{"formula": "Co substituting for Ti at the coincidence interface of C54 TiSi2(001) with Ti-terminated TiN(111)", "case": "area per solute 1.38 nm², commensurate at 7:19 surface cells, twist angle of 4.2°, in-plane strains of -3.1% and -3.6% in TiN, lattice axes labelled a < b < c", "xc": "DFT-r2SCAN", "remark": "this method missed its lab check; an idealized interface, with no sites tried inside the TiN; the host has moments that may be an artifact; the interface was relaxed in a higher electronic state; the fracture surfaces are metastable; the conductor would break within itself first", "ΔW_sep per solute atom (Rice-Wang), solute on the TiSi2 fracture surface, negative for embrittlement [eV]": -0.16, "change in interfacial work of separation ΔW_sep per area, solute on the TiSi2 side after fracture [J m⁻²]": -0.02}
{"formula": "amorphous In-Ga-Zn oxide (In:Ga:Zn = 1:1:4)", "case": "Ga atom (with a share of the trapped electrons; neighbours O at 1.89, 1.90 and 2.00 Å; nearest metal Ga at 2.65 Å; 1.51 Å from the defect) at an O vacancy (charge 0; the missing O was bonded to 2 Ga and 2 Zn; nearest metals Ga at 1.5 Å, Ga at 1.6 Å, Zn at 2.5 Å, Zn at 2.8 Å and Zn at 3.3 Å)", "xc": "HSE06 ΔSCF on r2SCAN geometries", "remark": "not checked against measurements; a learned potential made the glass; includes a lasting rearrangement of the glass", "XPS chemical shift ΔEb of the Ga 2p level relative to its mean in the defect-free film [eV]": -0.54}
{"formula": "bare Al(111)", "case": "ordered monolayer of the phosphonic acid C6H6F9O3P (R-PO(OH)2 → RPO3H* + ½ H2, R = 1H,1H,2H,2H-perfluorohexyl), 3.63 molecules per nm², 1 per cell", "xc": "r2SCAN+rVV10 on rev-vdW-DF2 geometries", "remark": "this kind of calculation missed its lab check; such changes were mostly too negative; a thicker slab binds a little more weakly", "Φ_coated − Φ_uncoated [eV]": -0.15}
{"formula": "SiH4 adsorbed on Si-terminated IrSi(011) (axes b < a < c) precovered with 5.1 F per nm²", "case": "1.57 nm² cell", "xc": "rev-vdW-DF2", "remark": "an adsorbed state may be short-lived; it may split as it lands", "d_min(H–Ir), adsorbate H to surface Ir [Å]": 1.88, "maximum Si-H bond length within the adsorbate [Å]": 1.57}
{"formula": "all-amorphous HfO2-on-In2O3 stack", "case": "O vacancy (charge 0; 1.3 Å into the amorphous In2O3 from the interface; nearest its centre are In at 1.8 Å, Hf at 2.3 Å and O at 2.4 Å) in a stack", "xc": "PBEsol on HSE06 geometries", "remark": "atoms' shifts narrowly missed their lab check; one small model of the interface", "initial-state O 1s XPS shift produced by the defect at a single atomic site 3.3 Å from its center [eV]": 0.21, "initial-state In 3d XPS shift produced by the defect at a single atomic site 3.3 Å from its center [eV]": 0.16, "initial-state O 1s XPS shift produced by the defect at a single atomic site 3.4 Å from its center [eV]": 0.05, "initial-state O 1s XPS shift produced by the defect at a single atomic site 3.5 Å from its center [eV]": 0.13, "initial-state In 3d XPS shift produced by the defect at a single atomic site 3.7 Å from its center [eV]": 0.19}
{"formula": "acid hydrolysis of the Sc–N bond in the ScN cluster model Sc(OH)F(H2O)-NHSc(OH)2(H2O) by aqueous H3O⁺", "case": "hydrolysis in 1 M etchant with 3 extra explicit solvent waters", "xc": "r2SCAN-D4/SMD//B3LYP-D4", "remark": "this method missed its lab check; the change with temperature is unreliable; the metal has fewer neighbors than in many solids, so may react far more easily than its film; the metal may hold too few waters; ωB97M-V's barriers on metals are below measured ones; forms with a further bridge, which can be much lower, were left out", "log10 of the pseudo-first-order Eyring rate constant per bond in s⁻¹ at 80 °C and 1 mol/L etchant": 5.3, "log10 of the pseudo-first-order Eyring rate constant per bond in s⁻¹ at 160 °C and 1 mol/L etchant": 6.6}
{"formula": "initially bare Si(111), with adatoms and rest atoms (2×2), after adsorbing 1.3 F per nm²", "case": "1.53 nm² cell", "xc": "RPBE//r2SCAN+rVV10", "remark": "r2SCAN+rVV10 missed its lab check on level shifts", "vacuum level offset between the modified and unmodified surfaces (modified minus unmodified), referenced to the bulk-like region of the slab [eV]": 0.23}
{"formula": "bare (110)-oriented RuO2 surface", "case": "ordered monolayer of the alcohol C12H26O (R-OH → RO* + H*, R = dodecyl, H* on a surface anion)", "xc": "optB88-vdW on rev-vdW-DF2 geometries", "remark": "this kind of calculation missed its lab check; r2SCAN+rVV10's magnetism here may be an artefact; at one density or more, protons moved, so the layer isn't quite the equation's product; at one density or more, without spin, though the layer may be magnetic", "SAM packing density with the lowest energy per adsorbate (2.55 vs 3.4 vs 5.1) [molecules/nm²]": 2.55}
{"formula": "the reaction Ni(tmeda)Cl2* + Al(CH3)3* → Ni(tmeda)Cl* + Al(CH3)3Cl* on Al-terminated NiAl(100)", "case": "tmeda: tetramethylethylenediamine", "xc": "harmonic transition-state theory on r2SCAN+rVV10//rev-vdW-DF2", "remark": "the same calculation in rev-vdW-DF2 missed its lab check on barriers; the barrier may be far too high, as the path may not begin at the reactant's lowest pose; only an estimate, as no saddle converged", "log10 of the site-normalized forward rate constant in s⁻¹ at unit coverages, 200 °C": 9.3, "log10 of the site-normalized forward rate constant in s⁻¹ at unit coverages, 300 °C": 10.0, "log10 of the site-normalized forward rate constant in s⁻¹ at unit coverages, 400 °C": 10.5}
{"formula": "cubic zirconium nitride (ZrN)", "sg": "Fm-3m", "xc": "PBEsol + non-self-consistent spin-orbit coupling on rescaled r2SCAN geometries", "remark": "not checked against measurements", "bulk Sharvin conductance per unit area in the [10-1] direction at 300 K [×10¹⁵ S/m²]": 1.14}
{"formula": "H_i point defect near the interface of a-Al2O3 on a-Si3N4", "case": "amorphous Si3N4 layer, 3.8 Å away from interface 2, bonded to 1 nitrogen when the charge is +1 and to 1 silicon when it is -1, Fermi level at the top of the valence band of amorphous Si3N4, with respect to H2 molecules", "xc": "DFT-r2SCAN", "remark": "one site in one model; its rebonding leaves an atom further out short of a bond; the H stays a proton, with its electrons on the stack's own atoms; not checked against measurements", "defect formation energy in charge state 0 [eV]": 1.06}
{"formula": "Mo (bcc) grain boundary (Σ3, twist, (110) plane) with Sc solute", "case": "one segregated atom for every 0.84 nm² of boundary", "xc": "DFT-r2SCAN", "remark": "only its sign was checked against measurements", "Rice-Wang strengthening energy per solute atom (positive = strengthening, negative = embrittling), solute in its most stable site on either fracture surface [eV]": -1.21, "Δ(2γ_int), solute at its most stable site on either fracture surface [J m⁻²]": -0.23}
{"formula": "Ta at the Σ3 (112)[1-10] symmetric tilt grain boundary (coherent twin) in bcc W", "case": "substituting for W, 2.71 solute atoms per nm²", "xc": "LAK + Landauer transport", "remark": "the same calculation in r2SCAN missed its lab check on pure metals' clean boundaries; the solute hardly binds there; the solute's site lies off the boundary plane; may not be converged", "solute-induced increase in specific grain boundary resistance [fΩ m²]": 0.13, "specific resistance (resistance × area) [fΩ m²]": 1.24, "mean reflection coefficient for electrons [%]": 47.5, "area-normalised Landauer conductance, G/A [×10¹⁵ S/m²]": 0.3841}
{"formula": "parallel bilayer of H-WTe2 on GaS in AbbA AbA stacking", "case": "bottom-up stacking notation, uppercase anions, strained into a commensurate 1×1 cell", "xc": "HSE06-D3(BJ) on r2SCAN+rVV10 geometries", "remark": "not checked against measurements; sensitive to the layer spacing, which this method didn't relax", "energy relative to AbbA BcB stacking [meV per unit cell]": 111.47}
{"formula": "SiH3CH3* → SiH2CH3* + H* on Si-terminated C54-TiSi2(111) with 8.8 Br/nm² preadsorbed", "case": "surface cell area 1.36 nm²", "xc": "harmonic transition-state theory on r2SCAN+rVV10//rev-vdW-DF2", "remark": "the same calculation in rev-vdW-DF2 missed its lab check on clean surfaces' barriers; the layer has a lower arrangement that the search missed; the surface itself rearranges; the search may have missed a lower arrangement of the layer; may include a further rebuilding of the surface; the layer is metastable", "log10(reaction probability per collision from the gas) at 300 °C, site blocking by the layer ignored": -10.5}
{"formula": "monoclinic ZrO2", "sg": "P21/c", "case": "Mg on Zr's site next to Nb on Zr's site, charge -2, spin 1/2, about C1 symmetry, nucleus: Mg with 6 O at 2.04 to 2.28 Å, part of the defect, 3.16 Å from the atom with the most spin", "xc": "DD-PBE0 on HSE06 geometries", "remark": "the isotropic part lacks core polarization", "²⁵Mg Fermi contact term a_iso [MHz]": -1.50, "axial component b of the ²⁵Mg hyperfine tensor (A∥ = A_iso + 2b) [MHz]": -0.16}